Calculated properties

Q: What does r²SCAN give for Hg substituting for Zn at an a-type threading edge dislocation (TED) in OZn [P63mc] (Burgers vector 1/3⟨11-20⟩, line along [0001], glide plane (1-100), core structure: 8 ring, one defect per 10.4 Å of line)?
A: The distance from Hg to its nearest atom (at the core, charge 0) is 2.29 Å, the Löwdin charge of Hg (at the core, charge 0) is 1.26 e, the distance of its best site from the core's centre (charge 0) is 2.2 Å and the excess Voronoi volume of its best site in the clean core (charge 0) is 3.1 %.